First-principles data

With r2SCAN, we obtain for tetragonal Lu₆Be₅F₂₈ [I4̄m2] a magnetic moment per atom of 0.00 Bohr magnetons per atom. Calculations on BeIBr [Pmm2] with r²SCAN+rVV10 yield an E_form of -0.84 eV/atom. With r2SCAN, we obtain for orthorhombic TlScO₂ [Pmmn] a V/N of 16.0 Å³/atom. With derived from G₀W₀@r²SCAN (with r²SCAN's spin-orbit coupling added), we obtain for orthorhombic MgIn₂SnP₄ [Pmn2₁] a computed G0W0+SOC band-gap mismatch relative to a target of 1.7 eV of 0.28 eV.